A surface Pt atom (bonded to 9 Pt, and to W of the adsorbate; 0.3 Å above the adsorbate-free surface's top heavy atom) beside the adsorbed product of the step WF6 → WF5* + F* on clean Pt(111) surface (surface coverage 0.94 nm⁻²) was studied in r2SCAN ΔSCF on r2SCAN+rVV10 geometries (remark: its lab check passed, but had no case like this; the program warned about the relaxation's electronic state; the product may have lower forms), where its core-level Pt 4f7/2 binding energy (from the Fermi level, calibrated to one measured line) equals 71.84 eV, its core-level Pt 4f7/2 binding-energy shift (relative to the substrate's own line) equals 0.78 eV, its initial-state part of the Pt 4f7/2 shift (relative to the substrate's own line) equals 0.22 eV and its final-state (screening) part of the Pt 4f7/2 shift (relative to the substrate's own line) equals 0.56 eV.